water molecule added to amorphous gallium–zinc oxide (Ga:Zn = 5:1), either intact or as two hydroxyl groups, μe at the CBM, H2O(g) reference; DD-PBE0 (remark: a learned potential made the glass; not checked against measurements, and a related check on crystals missed; without dispersion); standard deviation over sites beside voids of the formation energy (charge 0, as two hydroxyls): 0.38 eV; standard deviation over sites beside voids of the formation energy (charge 0, as a whole molecule): 0.43 eV
hydroxylated m-HfO2(-111) slab with 2.3 singly coordinated and 2.3 bridge-bonded OH groups per nm² of surface, surface O atom (bonded to H and Hf, and to In of the adsorbate; 0.1 Å above the adsorbate-free surface's top heavy atom) beside intact adsorbed InCl3, adsorption density 0.76 nm⁻²; r²SCAN on r²SCAN+rVV10 geometries; Bader charge of O (ground state): -1.28 e; Bader charge of O (with the core hole, counting its charge): -0.81 e